Formula	Space group	Method	Result
PtF3	R-3	r²SCAN shifted to the HSE06 gap	n∞ 2.16; ε∞ 4.67; refractive index at 589 nm 2.44; Δn(λ → ∞) 0.116; birefringence at 589 nm 0.171; direct-transition absorption onset at α = 1 × 10⁴ cm⁻¹ 2.79 eV
Ac1 At1 O1	No. 129	r²SCAN+rVV10 shifted to the HSE06 gap	n∞ 2.20; ε∞ 4.82; refractive index at 589 nm 2.27; Δn(λ → ∞) 0.065; birefringence at 589 nm 0.076; νd 21
Br4 Co1 Pb1	No. 63	r²SCAN+U+rVV10 shifted to the HSE06 gap	n∞ 2.04; ε∞ 4.16; refractive index at 589 nm 2.12; Δn(λ → ∞) 0.091; birefringence at 589 nm 0.104; νd 16
Rb4AuHBr2	P2/m	r²SCAN+rVV10 shifted to the HSE06 gap	n∞ 1.73; ε∞ 2.99; refractive index at 589 nm 1.79; Δn(λ → ∞) 0.011; birefringence at 589 nm 0.019; νd 16
C₁₈H₁₆BrNO₂	No. 2	r²SCAN+rVV10 shifted to the HSE06 gap	n∞ 1.84; ε∞ 3.38; refractive index at 589 nm 1.91; Δn(λ → ∞) 0.327; birefringence at 589 nm 0.391; νd 16
lithium hexahydroxyplatinate	No. 147	r²SCAN+rVV10 shifted to the HSE06 gap	n∞ 1.86; ε∞ 3.46; refractive index at 589 nm 1.89; Δn(λ → ∞) 0.015; birefringence at 589 nm 0.013; νd 35
O6 Tl1 U1 W1	No. 74	r²SCAN+U shifted to the HSE06 gap	n∞ 2.15; ε∞ 4.62; refractive index at 589 nm 2.23; Δn(λ → ∞) 0.025; birefringence at 589 nm 0.023; direct-transition absorption onset at α = 1 × 10⁴ cm⁻¹ 4.00 eV
Bi1 F1 O2 Sn1	No. 11	r²SCAN shifted to the HSE06 gap+SOC	n∞ 2.29; ε∞ 5.23; refractive index at 589 nm 2.45; Δn(λ → ∞) 0.062; birefringence at 589 nm 0.150; direct-transition absorption onset at α = 1 × 10⁴ cm⁻¹ 2.71 eV
Rb2SrCuCl5	Cmc21	r²SCAN+rVV10 shifted to the HSE06 gap	n∞ 1.66; ε∞ 2.75; refractive index at 589 nm 1.68; Δn(λ → ∞) 0.029; birefringence at 589 nm 0.035; νd 42
F6 Fr2 Ge1	No. 164	r²SCAN shifted to the HSE06 gap	n∞ 1.52; ε∞ 2.30; refractive index at 589 nm 1.53; Δn(λ → ∞) 0.008; birefringence at 589 nm 0.008; νd 92
Ca1 N2 Zr1	No. 166	r²SCAN shifted to the HSE06 gap	n∞ 2.78; ε∞ 7.72; refractive index at 589 nm 3.39; Δn(λ → ∞) 0.164; birefringence at 589 nm 0.235; direct-transition absorption onset at α = 1 × 10⁴ cm⁻¹ 2.13 eV
Fr5ReO6	C2/m	r²SCAN shifted to the HSE06 gap	n∞ 2.07; ε∞ 4.27; refractive index at 589 nm 2.16; Δn(λ → ∞) 0.044; birefringence at 589 nm 0.057; νd 14